Calculated properties

1. Cu2ZnSiTeS3 (Cm, monoclinic): r2SCAN volume per atom 20 A^3/atom
2. MnPt12Sn3 (P4/mmm, tetragonal): r2SCAN volume per atom 16 A^3/atom
3. Ca4TeSe3 (R3m), (11-20) surface: r2SCAN+rVV10 ionization energy 5.3 eV
4. Mg8V5O16 (P1, triclinic): r2SCAN B_0 168 GPa